crystal	space group	system	functional	surface energy [J/m²]
(11$\bar{2}$0)-oriented YLaGeSe surface	R3m	6.3 Å slab	PBEsol	1.26